Within DFT-HSE06, Sn-site Sb paired with Sn-site Ga (Sb_Sn–Ga_Sn) in rutile tin dioxide (charge +1, spin 1/2, about Cs symmetry, nucleus: Sn with 6 O at 2.07 Å, 4.66 Å from the atom with the most spin) (remark: the isotropic part lacks core polarization) is found to have an isotropic component of the tin-119 hyperfine tensor of 14.4 MHz and an anisotropic part (A∥ − a)/2 of the ¹¹⁹Sn hyperfine interaction of 0.41 MHz.